DFT results

SiF4 adsorbed on OH-terminated amorphous SiO2 (4.1 OH nm⁻²), adsorbed as the whole molecule, 0.69 per square nanometre by r²SCAN+rVV10 (remark: this method missed its lab check; one small patch, and a learned potential made the glass; the surface is metastable, as it has a lower form) -> E_slab+ads − E_slab − E_ads,free -0.53 eV
HfSiO4 (hafnium orthosilicate) [I4_1/amd], P_Hf center by r²SCAN with HSE06 band edges (remark: this method missed its lab check on levels) -> zero-phonon line for electron capture in charge state +1 4.49 eV, lattice reorganization energy λ (e⁻ capture, initial q = +1) 2.38 eV, ⟨ħω⟩ (e⁻ capture, initial q = +1) 77 meV, lower limit of the Huang-Rhys parameter for electron capture at q = +1 30.9, classical barrier for nonradiative electron capture in the +1 charge state 0.47 eV, emission FWHM at 300 K for electron capture in charge state +1 1.06 eV